Compound & Case & Method & Remark & IIR per cell (E ⊥ surface) [km/mol] \\
\hline
Q³ α-cristobalite SiO2(101) surface (4.9 SiOH nm⁻²) & band of the umbrella of CH3 bonded to O (one mode per cell) at the reacting site after the step O-H* + SiMe3(OMe) → O-SiMe2(OMe)* + CH4, cell area 1.6 nm² & r²SCAN+rVV10 & not checked against measurements; the product may have lower forms & 0.3 \\
amorphous Al2O3 surface model (OH coverage = 7.2 nm⁻²) & band of the bend of OH bonded to Al and Hf (one mode per cell) at the reacting site after the step O-H* + HfCl4 → O-HfCl3* + HCl, cell area 1.1 nm² & rev-vdW-DF2 & not checked against measurements; one small patch, and a learned potential made the glass; other bonds also changed, which the equation doesn't show; the product may have lower forms & 20 \\
Si(100)-(2×1), with one H on each dimer atom & band of the symmetric stretch of H bonded to two B (the higher in wavenumber of 2 such; one mode per cell) at the reacting site after the step Si-H* + B2H6 → Si-B2H5* + H2, 1.2 nm² cell & DFT (PBEsol) & not checked against measurements; the product may have lower forms & 0.0 \\
amorphous InGaZnO4 surface model (OH coverage = 6.9 nm⁻²) & band of the rock of CH3 bonded to Si (the 3rd highest in wavenumber of 3 such; one mode per cell) at the reacting site after the step O-H* + SiMe3(NMe2) → O-SiMe3* + HNMe2, cell area 1.2 nm² & DFT (PBEsol) & not checked against measurements; one small patch, and a learned potential made the glass; the product may have lower forms & 0.1 \\
pristine W(110) & band of the W-O stretch of O bonded to C and two W (mixed with the skeletal bend at C bonded to O, Ru and three W; one mode per cell) at the reacting site after the step Ru(dmbd)(CO)3 → Ru(dmbd)(CO)2* + CO* (dmbd = 2,3-dimethylbutadiene), cell area 1.1 nm² & DFT (PBEsol) & not checked against measurements; the product may have lower forms & 0.0 \\
hydroxylated monoclinic HfO2(-111), with 2.3 terminal OH and 2.3 bridging OH per nm² & band of the Mo-O stretch of O bonded to Mo (one mode per cell) at the reacting site after the step O-H* + MoF6 → O-MoF5* + HF, 1.3 nm² cell & DFT (PBEsol) & not checked against measurements; other bonds also changed, which the equation doesn't show; the product may have lower forms & 7.5 \\
pristine Mo(110) & band of the antisymmetric Mo-O stretch of OH bonded to three Mo (one mode per cell) at the reacting site after the step H2O → OH* + H* (H2O dissociates at a bond to H), cell area 1.1 nm² & DFT (PBEsol) & not checked against measurements; the product may have lower forms & 0.1 \\
β-Si3N4(0001) with 6.0 NH2 and 6.0 NH per nm² & band of the antisymmetric C-H stretch of CH3 bonded to C (4 modes per cell) at the reacting site before the step N-Hf(NH2)(NEtMe)2* + NH3 → N-Hf(NH2)2(NEtMe)* + HNEtMe (earlier: Hf(NEtMe)4 binds at N-H and loses NEtMe as HNEtMe, then NH3 replaces the grafted group's NEtMe with NH2, releasing HNEtMe), 1.5 nm² cell & rev-vdW-DF2 & not checked against measurements & 26 \\